[r²SCAN+rVV10] monoclinic ZrTiSnSe6 (space group Cm, #8), sheet, 2 layers (remark: doubtful): valence band maximum below the vacuum level = 5.96 eV
[GGA-PBE] LuN, (001) film, about 10 Å thick: valence band maximum below the vacuum level = 3.29 eV